PET-OMat-S (machine-learned potential) predicts that NbAl in No. 187 has a formation energy of -0.19 eV/atom.
PBE+D3 gives MgHgS2 in No. 160 a formation energy of -0.95 eV/atom.
SCAN gives Re3Ga in No. 63 (remark: doubtful: it includes the strain energy of another functional's geometry) a formation energy of 0.08 eV/atom.
PET-OMAD-S (machine-learned potential) predicts that MoGeC2 in P3m1 has a formation energy of 0.53 eV/atom.
DFT-LDA gives PF4Cl in P4/nmm a formation energy of -2.04 eV/atom.
PET-MAD-S 1.6 (machine-learned potential) predicts that GeSi5C6 in P3m1 has a formation energy of -0.22 eV/atom.
rVV10 gives a 2D sheet of TiSnSe2Te2 (remark: doubtful: it includes the strain energy of another functional's geometry) a formation energy of -0.37 eV/atom.
SevenNet-l3i5 (machine-learned potential) gives Hf2ZrSnS8 in R3m a formation energy of -1.04 eV/atom.
GGA-PBE gives PbMgCdSn2S5 in Amm2 a formation energy of -0.62 eV/atom.
GGA-PBE gives SrLaNiO4 in No. 63 a formation energy of -2.32 eV/atom.
GGA-PBE predicts that ScTaO4 in No. 36 has a formation energy of -3.06 eV/atom.
TPSS predicts that SnSiGeO6 in No. 3 (remark: doubtful: it includes the strain energy of another functional's geometry) has a formation energy of -1.89 eV/atom.